Calculated properties

complex ion [Ru(NH3)5(H2O)2]⁴⁺ dissolved in water, capped-trigonal-prismatic coordination, singlet spin state by ωB97M-V/SMD//B3LYP-D4 with no outer waters → lowest Wiberg bond order from Ru to ammonia 0.49, highest Wiberg bond order from Ru to ammonia 0.61, lowest Wiberg bond order from Ru to water 0.30, highest Wiberg bond order from Ru to water 0.35